First-principles data

When K₂CdSn (space group Cmcm, orthorhombic) is calculated with DFT (LDA), the G_H is 10.69 GPa, the aggregate Young's modulus Y (VRH) is 27.10 GPa, the ν (Hill average) is 0.268, the longitudinal sound velocity v_l (polycrystalline) is 2.977 km/s, the transverse acoustic velocity v_T in polycrystalline form is 1.677 km/s and the Debye temperature from elastic constants is 171.8 K. We ran DFT-r2SCAN on WAlGe (space group I4mm) and found that its electronic density of states near the Fermi level (within about 0.2 eV) is 0.431 states/eV per atom and its mean Fermi velocity ⟨v_F⟩ is 4.084 10⁵ m/s. We ran DFT (LDA) on Sc2InGaO6 (space group R3) (R3 order with 33% unlike pairs) (remark: doubtful: it includes the strain energy of another functional's geometry) and found that its configurational energy relative to the ordered R3̄ structure containing 67% unlike pairs is -6.399 meV atom⁻¹. When gallium chloride (GaCl₃) (space group P1̄, triclinic) is calculated with DSH, the E_onset (α = 10 μm⁻¹) is 8.120 eV, the reflectance (589 nm) is 5.488 %, the real part of the complex refractive index at 589 nm is 1.612, the extinction coefficient at 589 nm is 0.000, the real part of the complex refractive index at 193 nm is 1.783 and the extinction coefficient at 193 nm is 0.000. We ran DFT-PBEsol on MnGaGe (space group P4/nmm, tetragonal) (under biaxial strain of +1.2% in the (001) plane) and found that its electronic density of states near the Fermi level (within about 0.2 eV) is 0.688 states/eV per atom, its spin polarisation near the Fermi level is -56.21 %, its largest on-site spin moment is 1.749 Bohr magnetons, its magnetocrystalline anisotropy energy (MAE, easy axis positive) is 0.079 meV atom⁻¹, its uniaxial magnetocrystalline anisotropy constant K_u (positive for easy axis) is 0.861 MJ/m³ and its atomic orbital magnetic moment (most magnetic element) is 0.021 Bohr magnetons. Experiment gives unstrained MnGaGe (Cu2Sb type, P4/nmm) an ordered moment of 1.66 μB (for Mn, M(I) site). We ran sX-LDA on Bi2Se3 (space group P-421c) and found that its theoretical smallest direct gap is 1.100 eV and its median ħω of optical transitions is 3.209 eV. Experimentally, Bi2Se3 (tetradymite, R-3m) has a band gap of 0.27 eV (298 K). When elemental bromine (Br) (space group I4/mmm, tetragonal) is calculated with r2SCAN+rVV10, the electronic density of states near the Fermi level (within about 0.2 eV) is 0.407 states/eV per atom and the mean Fermi velocity ⟨v_F⟩ is 13.37 10⁵ m/s. We ran PET-OMAD-S (machine-learned potential) on Pt3Ag7 (space group C2/m) (+0.75% biaxial strain in the (001) plane) and found that its strain energy E_s is 0.987 meV atom⁻¹ and its average in-plane stress (tensile positive) is 1.313 GPa.